Computed values

## Pb7SeCl12 (R-3, #148)
HSE06 hybrid DFT results
calculated smallest direct gap: 3.36 eV
calculated band gap including spin-orbit coupling: 2.82 eV